formula, space group, system, functional, remark, result
Al4P2AsSb, R3m, "(11-20) surface, 8.1 Å film", DFT-PBE, -, ionization potential 5.2 eV
CsRbO2 (100), "Imm2, #44", 8.4 Å thick layer, DFT-r2SCAN, -, ionization potential 2.0 eV
Y4Ga3AlN8, "Pm, #6", -, DFT (LDA), -, volume 14 Å³ per atom
ZnGeN2 (11-20), "R3m, #160", 9.5 Å thick layer, DFT-PBEsol, -, electron affinity 5.0 eV
AlAs, "C2/m, #12", -, DFT-PBE, -, highest zone-centre vibration of the computed cell 389.4 cm⁻¹
AgNO2, "Imm2, #44", "isolated sheet, 3L", r2SCAN+D3(BJ), -, cleavage energy 0.6 J/m²
InGaO3, "R32, #155", "neutral interstitial hydrogen atom, 40-atom cell, μi = μi(pure element)", PW91, doubtful: it includes the strain energy of another functional's geometry, defect formation energy 1.3 eV
Ga2Al3As4Sb, "R3m, #160", -, DFT-PBEsol, -, lattice constant a 4.074 Å; lattice constant c 49.91 Å; density 4.457 g/cm³; mean distance to the nearest neighbour 2.470 Å; shortest distance between two atoms 2.446 Å
Ir3Rh (010), "C2/m, #12", 5.4 Å thick layer, PET-OMAD-S (machine-learned potential), -, surface energy 3.2 J/m²
ZrNbN2 (11-20), "P-6m2, #187", 9.1 Å thick layer, DFT-PBEsol, -, calculated band gap 0.0 eV
Cs3Y3N2, "P-62m, #189", "carbon substitutional on nitrogen, site fraction 1/6", DFT-PBEsol, -, density of states within about 0.4 eV of the Fermi level 0.950 states/eV per atom
Mg3SSe2 (11-20), "P3m1, #156", 8.3 Å thick layer, MACE-MPA-0+D3(BJ) (machine-learned potential), -, surface energy 0.7 J/m²
CdI2-type MgBr2, P-3m1, "Se substituting for Br, under -0.5% of biaxial strain in the (0001) plane, 1 in 18", DFT (LDA), -, net spin moment of the cell 0.999 μB; largest spin moment on one atom 0.424 μB
Ta3CN2, "Imm2, #44", "silicon substitutional on carbon (site 2 of 2), 25% Si doping", DFT-PBEsol, -, density of states within about 0.4 eV of the Fermi level 0.412 states/eV per atom
TiS, P-6m2, "(11-20) surface, 6.5 Å film", DFT-PBE, -, electron affinity 3.8 eV
TaNbCN, "Cm, #8", -, DFT-PBE, -, lattice constant a 7.742 Å; lattice constant b 3.005 Å; lattice constant c 5.203 Å; density 11.08 g/cm³; mean distance to the nearest neighbour 2.232 Å; β of the conventional cell 132.1 °
L12 Ag3Au, "Pm-3m, #221", -, EAM (force field), -, volume 17 Å³ per atom
NbWB4, "P-6m2, #187", -, DFT-PBE, -, density of states within about 0.4 eV of the Fermi level 0.247 states/eV per atom
CoNiAg2Cu4, "P4/nmm, #129", -, DFT-PBEsol, -, lattice constant a 3.749 Å; lattice constant c 14.19 Å; density 9.787 g/cm³; mean distance to the nearest neighbour 2.579 Å; mean distance from Ni to its 12 nearest neighbours 2.602 Å
HfSiSe, "P4/nmm, #129", "neutral vacant selenium site, biaxially strained by -1% in the (001) plane, supercell of 24 atoms, pure-element chemical potentials", PET-MAD-S 1.6 (machine-learned potential), -, defect formation energy 4.0 eV
orthorhombic ZnSiN2, Pna21, "(100) surface, 13.1 Å film", HSE06@PBE, -, calculated smallest direct gap 3.522 eV
WC-type NbN, P-6m2, "(11-20) surface, 8.9 Å film", DFT (LDA), -, density of states within about 0.2 eV of the Fermi level 0.555 states/eV per atom
WSiC2 (11-20), "P3m1, #156", 7.7 Å thick layer, PET-OMAD-S (machine-learned potential), -, surface energy 2.1 J/m²
orthorhombic PtSi, Pnma, "neutral Pt vacancy, 32-atom cell, Si-rich", PET-OMat-S (machine-learned potential), -, defect formation energy 0.5 eV